First-principles data

When B replacing Si at the Σ11 (113)[1-10] STGB in fluorite-structure NiSi2 (substitutional at a Si site 1.6 Å from the GB plane, one solute per 0.72 nm²) is calculated with DFT-r2SCAN (remark: not checked against measurements), the ΔE_seg from a substitutional site in bulk NiSi2 (negative = attractive) is 0.35 eV.